{"compound": "MoN4Nb2Ti", "space_group": "P-3m1, No. 164", "method": "PET-MAD-S 1.6 (machine-learned potential)", "K_0 [GPa]": 266}
{"compound": "B4 OZn", "method": "HSE06@PBE", "computed electronic band gap [eV]": 2.6, "measured": "band gap 3.2 eV (300 K)"}
{"compound": "KTlCr2F6", "space_group": "Fm-3m", "system": "Pb substituting for Tl, 1 in 4", "method": "DFT-PBEsol", "net magnetic moment of the simulation cell (spin only) [μB]": 33, "largest single-site spin moment (m_max) [μB]": 3.231}
{"compound": "ordered In0.5Al0.5P0.5As0.5(11-20) surface", "space_group": "R3m, No. 160", "system": "slab thickness = 6.2 Å", "method": "revPBE", "E_vac − E_CBM [eV]": 4.6}
{"compound": "CoCu", "space_group": "P-6m2, No. 187", "method": "DFT-PBE", "ΔE_f [eV per atom]": 0.1}
{"compound": "Sc2InAlN4", "space_group": "P2/m", "system": "Ti substituting for Sc (site 1 of 2), under -0.5% of biaxial strain in the (001) plane (on the ordered crystal's own axes), 1 in 8", "method": "DFT (LDA)", "unit cell dimension a [Å]": 5.281, "length of lattice vector b [Å]": 3.118, "cell length c [Å]": 5.389, "⟨d_NN⟩ (dopant site, 6-fold coordination) [Å]": 2.091, "relative change in volume per atom [%]": -0.566}
{"compound": "As2Ga3Sb(010) surface", "space_group": "Imm2, No. 44", "system": "slab thickness = 6.3 Å", "method": "HSE06+D3(BJ)", "computed electronic band gap [eV]": 0.6}
{"compound": "Co7Ge6Sc4", "space_group": "Im-3m, No. 229", "system": "neutral Sc vacancy (V_Sc), 34-atom supercell", "method": "DFT (LDA)", "density of states within about 0.4 eV of the Fermi energy [states/eV per atom]": 0.711}